DFT results

crystal; space group; system; method; result
Cu6CTe; P-6m2; -; LDA; density of states within about 0.2 eV of the Fermi level 0.156 states/eV per atom
orthorhombic ordered SnSe₀.₅Te₀.₅; Pmn2₁; fixed Ge₂SeTe cell; r²SCAN+rVV10; density of states within about 0.2 eV of the Fermi level 0.060 states/eV per atom
CdSnPAs; R3m; -1.6% uniaxial strain along [0001]; PBEsol; "density of states within about 0.2 eV of the Fermi level 0.228 states/eV per atom; mean Fermi velocity 3.703 10⁵ m/s; energy relative to the unstrained cell 1.639 meV/atom; uniaxial stress, positive in tension -1.167 GPa"
trigonal NbAlN₂; P3m1; -; PBE; "density of states within about 0.2 eV of the Fermi level 0.444 states/eV per atom; mean Fermi velocity 3.059 10⁵ m/s; Drude plasma energy (mean over directions) 3.160 eV; Drude plasma energy (in the basal plane) 3.210 eV; Drude plasma energy (along c) 3.057 eV; resistivity times mean free path, ρλ (mean over directions) 16.75 10⁻¹⁶ Ω m²"
monoclinic ordered Ta₀.₅Nb₀.₅C; C2/m; ε_[001] = +0.8%, uniaxial; PBEsol; "density of states within about 0.2 eV of the Fermi level 0.347 states/eV per atom; energy relative to the unstrained cell 0.916 meV/atom; uniaxial stress, positive in tension 3.899 GPa"
Ta3W; Cmmm; -; r2SCAN; "density of states within about 0.2 eV of the Fermi level 1.020 states/eV per atom; mean Fermi velocity 5.074 10⁵ m/s"
hexagonal Nb₄C₂PS; P6̄m2; biaxial ε∥ = +1.2%, (0001) plane; PBE; "density of states within about 0.2 eV of the Fermi level 0.408 states/eV per atom; energy relative to the unstrained cell 3.253 meV/atom; mean in-plane stress, positive in tension 3.365 GPa"
hexagonal TiWCP; P6̄m2; ε_[0001] = -0.5%, uniaxial; LAK; density of states within about 0.2 eV of the Fermi level 0.389 states/eV per atom